crystal & space group & theory & result \\
\hline
Cu2MnSnTe3S & Cm & r²SCAN+rVV10 shifted to the HSE06 gap & n(0) 3.33; high-frequency dielectric constant ε_∞ 11.1; real refractive index (589 nm) 3.23; zero-frequency electronic birefringence Δn(0) 0.309; birefringence Δn at 589 nm 0.330; lowest photon energy with direct absorption coefficient α_dir ≥ 1 μm⁻¹ 0.91 eV \\
Tl₂NpO₄ & I4/mmm, No. 139 & r²SCAN shifted to the HSE06 gap & n(0) 2.25; high-frequency dielectric constant ε_∞ 5.06; real refractive index (589 nm) 2.34; zero-frequency electronic birefringence Δn(0) 0.063; birefringence Δn at 589 nm 0.043; Abbe number 18 \\